Within r²SCAN+D4+SOC, As substituting for Te (next to 2 Cd and 2 Zn) in Cd3ZnS2Te2 (Pmm2) (1 in 8) (remark: doubtful: it includes the strain energy of another functional's geometry) is found to have an energy of substitution of 1.28 eV.
A Cu-on-Zn substitution (CuZn) in tetragonal Y3 Zn1 (P4/mmm, No. 123) (1 in 8) was studied in HISS, where its electronic density of states near the Fermi level (within about 0.4 eV) equals 0.910 states/eV per atom.
Within PBEsol, rhombohedral K1 Li1 Sb1 Tl1 (R3m, No. 160) is found to have a volume of 31.2 Å³ per atom.
Within PBEsol, trigonal Ag1 Co2 Cu2 (P3m1, No. 156) is found to have an electronic density of states near the Fermi level (within about 0.4 eV) of 0.733 states/eV per atom, an electron spin polarization in an energy window around EF of -50.53 % and a largest atomic spin magnetic moment of 1.668 Bohr magnetons.
Within HSE06, rhombohedral In1 S1 Se1 Zr1 (R3m, No. 160) is found to have an electronic density of states near the Fermi level (within about 0.4 eV) of 0.384 states/eV per atom.
Within r²SCAN+rVV10, a (110)-oriented tetragonal Au3 Cu1 Hf2 surface (P4mm, No. 99) (4.9 Å film) (remark: doubtful) is found to have an electronic density of states near the Fermi level (within about 0.2 eV) of 0.299 states/eV per atom.
A neutral P vacancy defect (VP) (site 2 of 2) in monoclinic Al3 N2 P1 (Cm, No. 8) (36-atom cell) was studied in PBEsol, where its net magnetic moment of the simulation cell (spin only) equals 1 Bohr magnetons and its largest atomic spin magnetic moment equals 0.077 Bohr magnetons.
Within PBEsol, a neutral Pt vacancy defect (VPt) (site 3 of 4) in tetragonal Hf2 Pd1 Pt9 (P4/mmm, No. 123) (24-atom cell) (remark: doubtful) is found to have an electronic density of states near the Fermi level (within about 0.4 eV) of 0.802 states/eV per atom.
Within HSE06, a Ga-on-Ge substitution (GaGe) (6-fold site) in monoclinic Cu1 Ge2 Mn2 (P2/c, No. 13) (1 in 12) (remark: doubtful: it includes the strain energy of another functional's geometry) is found to have an energy of substitution of -0.08 eV.
Within r2SCAN, a Cd-on-Al substitution (CdAl) in rhombohedral Al1 Fe3 Ga1 (R-3m, No. 166) (25% Cd) is found to have an electronic density of states near the Fermi level (within about 0.4 eV) of 0.583 states/eV per atom, an electron spin polarization in an energy window around EF of -43.45 %, a net magnetic moment of the simulation cell (spin only) of 25.78 Bohr magnetons and a largest atomic spin magnetic moment of 2.430 Bohr magnetons.
a (10-10)-oriented hexagonal Bi2 Pd1 Sn3 Sr3 surface (P-62m, No. 189) (21.2 Å film) was studied in WC, where its electronic density of states near the Fermi level (within about 0.2 eV) equals 0.409 states/eV per atom.
Within optB88-vdW, a (100)-oriented tetragonal Ag2 Sr1 Zn2 surface (P4/nmm, No. 129) (8.9 Å film) (remark: doubtful) is found to have an electronic density of states near the Fermi level (within about 0.2 eV) of 0.478 states/eV per atom.
a (110)-oriented tetragonal Pb2 S1 Se1 surface (I4_1/amd, No. 141) (8.5 Å film) was studied in EV93, where its IP equals 4.25 eV.
a (100)-oriented orthorhombic Cu1 La3 surface (Imm2, No. 44) (5.4 Å film) was studied in HISS (remark: doubtful: it includes the strain energy of another functional's geometry), where its surface energy σ equals 0.87 J m-2.
Within LDA, a (001)-oriented tetragonal Co4 Fe1 Ni4 surface (I4/mmm, No. 139) (3.5 Å film) is found to have a magnetic moment per atom of 1.43 Bohr magnetons per atom.
Within r2SCAN, a Cd-on-In substitution (CdIn) (5-fold site) in triclinic Ga4 In7 Sr3 (P-1, No. 2) (1 in 14) is found to have an energy of substitution of 0.11 eV.
Within HSE06, the (001) surface of scheelite-type CaMoO4 (I41/a) (5.7 Å film) is found to have an IP of 8.45 eV.
Within PET-OMat-S (machine-learned potential), monoclinic Cu4 Mn1 Se1 Te3 (Cm, No. 8) is found to have a ΔHf of -0.13 eV/atom.
Within r²SCAN+rVV10, monoclinic Bi2 Pb1 Se4 (C2/m, No. 12) is found to have a lattice parameter along the a axis of 7.272 Å, a b lattice parameter of 4.197 Å, a lattice constant c of 13.57 Å, a D_calc of 7.672 g/cm3, an average nearest-neighbor distance of 2.940 Å and a mean Se–neighbor distance (3 nearest neighbors) of 2.954 Å.
The (010) surface of Ti6WIr5 (Cmmm) (19.3 Å film) was studied in r²SCAN+D3(BJ)-ATM+SOC, where its calculated band-gap energy equals 0.00 eV.
Within r2SCAN, a W-on-Ta substitution (WTa) in trigonal C2 Mo2 Nb1 Ta1 (P3m1, No. 156) (1 in 4) is found to have an electronic density of states near the Fermi level (within about 0.4 eV) of 0.381 states/eV per atom.
Within PBEsol, a C-on-N substitution (CN) (next to 3 Zr) in rhombohedral N8 Si3 Zr3 (R3, No. 146) (1 in 16) is found to have a net magnetic moment of the simulation cell (spin only) of 1 Bohr magnetons and a largest atomic spin magnetic moment of 0.105 Bohr magnetons.
Within HSE06, a (100)-oriented monoclinic Ba2 Cu2 O3 surface (C2/m, No. 12) (6.5 Å film) is found to have a conduction band minimum below the vacuum level of 1.28 eV.
Within SOGGA, La8CoPd3 (R-3m) (remark: doubtful: the cell and its end members may not have kept one structure) is found to have an energy of mixing ΔE_mix (reference states: La2Pd and La2Co, both in space group R-3m) of -6.212 meV atom⁻¹.
a (100)-oriented tetragonal Au4 Cu1 surface (I4/m, No. 87) (6.4 Å film) was studied in PBEsol, where its surface energy σ equals 1.45 J m-2. Experimentally, Cu0.2Au0.8 (alloy) has a mean surface energy of 1.14 J/m² (1123 K).
A neutral Ra vacancy defect (VRa) in orthorhombic Mn1 N3 Ra1 (Cmcm, No. 63) (30-atom cell, from the pure elements) was studied in r2SCAN (remark: doubtful: it includes the strain energy of another functional's geometry), where its defect formation enthalpy ΔHf equals 3.54 eV.
Within HSE06, a (100)-oriented tetragonal Co2 Fe1 Pt1 surface (I-4m2, No. 119) (7.2 Å film) is found to have a calculated band-gap energy of 0.00 eV.
Within PBEsol, a (010)-oriented monoclinic Ga1 P1 Sb1 Sr2 surface (P2_1/m, No. 11) (4.4 Å film) is found to have an IP of 3.57 eV.
Within r2SCAN, a P-on-S substitution (PS) (site 1 of 3) in monoclinic Pt1 S6 Ta2 (C2/m, No. 12) (1 in 18) (remark: doubtful: it includes the strain energy of another functional's geometry) is found to have an energy of substitution of 1.70 eV.
Within PBEsol, a Ge-on-Li substitution (GeLi) (site 1 of 3) in rhombohedral Li7 O6 Ta1 (R3, No. 146) (1 in 14) is found to have a calculated width of the largest electronic gap close to EF of 2.858 eV and a calculated ε(lowest unoccupied) − ε(highest occupied) of 0.000 eV.
A neutral Nb-on-Mo antisite (NbMo) (next to 6 As, 3 Mo and 2 Nb) in monoclinic As6 Mo3 Nb1 (Cm, No. 8) (30-atom cell) was studied in optB88-vdW, where its electronic density of states near the Fermi level (within about 0.4 eV) equals 0.434 states/eV per atom.
a (110)-oriented tetragonal Al1 Ru2 Ta3 surface (P4/mmm, No. 123) (4.2 Å film) was studied in LDA (remark: doubtful: it includes the strain energy of another functional's geometry), where its surface energy σ equals 2.49 J m-2.